{"formula": "Al (110) on a GaP (110) substrate", "xc": "r2SCAN+rVV10 with HSE06 band edges", "remark": "this method failed a lab check: a barrier's change between two metals on one substrate", "electron barrier [eV]": 1.44, "hole barrier [eV]": 0.777, "experiment": "Al on GaP: Schottky barrier for electrons 1.05 eV (298 K, chemically prepared surface, photoresponse), Schottky barrier for holes 1.17 eV (interface Fermi level relative to valence-band maximum)"}
{"formula": "1T-TaS2/monolayer MoTe2 contact", "xc": "r2SCAN+rVV10 with HSE06 band edges", "remark": "this method failed a lab check: a barrier's change between two contacts, against spectra", "electron barrier [eV]": 1.16, "hole barrier [eV]": 0.218}
{"formula": "TiSi (110) on a cubic C (110) substrate, fit 3", "xc": "r2SCAN+rVV10 with HSE06 band edges", "remark": "this method failed a lab check: a barrier's change between two metals on one substrate", "electron barrier [eV]": 3.99, "hole barrier [eV]": 1.32}
{"formula": "Ta2Si/SiGe (001) interface", "xc": "r2SCAN with HSE06 band edges", "electron barrier [eV]": 0.577, "hole barrier [eV]": 0.457}
{"formula": "Pt (111) on a MgTiO3 (0001) substrate, fit 3", "xc": "r2SCAN+rVV10 with HSE06 band edges", "remark": "this method failed a lab check: a barrier's change between two metals on one substrate", "electron barrier [eV]": 2.78, "hole barrier [eV]": 2.48}
{"formula": "Pm-3m SrMg(100) on Fm-3m LiF(100)", "xc": "r2SCAN+rVV10 with HSE06 band edges", "remark": "this method failed a lab check: a barrier's change between two metals on one substrate", "electron barrier [eV]": 4.23, "hole barrier [eV]": 7.62}
{"formula": "Pm-3m ScPt3(100) on Fm-3m RbH(100)", "xc": "r2SCAN+rVV10 with HSE06 band edges", "remark": "this method failed a lab check: a barrier's change between two metals on one substrate", "electron barrier [eV]": 1.59, "hole barrier [eV]": 2.32}
{"formula": "RuO2 (110) on a SrO2 (001) substrate", "xc": "r2SCAN+rVV10 with HSE06 band edges", "remark": "this method failed a lab check: a barrier's change between two metals on one substrate", "electron barrier [eV]": 3.34, "hole barrier [eV]": 1.36}
{"formula": "In (110) on a BaI2 (100) substrate", "xc": "r2SCAN+rVV10 with HSE06 band edges", "remark": "this method failed a lab check: a barrier's change between two metals on one substrate", "electron barrier [eV]": 1.35, "hole barrier [eV]": 2.55}
{"formula": "Ni3Si/Si (110) interface", "xc": "r2SCAN with HSE06 band edges", "electron barrier [eV]": 0.479, "hole barrier [eV]": 0.640}
{"formula": "Ni (111) on an InF3 (0001) substrate", "xc": "r2SCAN+rVV10 with HSE06 band edges", "remark": "this method failed a lab check: a barrier's change between two metals on one substrate", "electron barrier [eV]": 1.09, "hole barrier [eV]": 5.35}
{"formula": "Cu/Ge (110) interface", "xc": "r2SCAN with HSE06 band edges", "electron barrier [eV]": 0.564, "hole barrier [eV]": 0.0882, "experiment": "Cu on Ge: Schottky barrier for electrons 0.51 eV (n-type, current-voltage)"}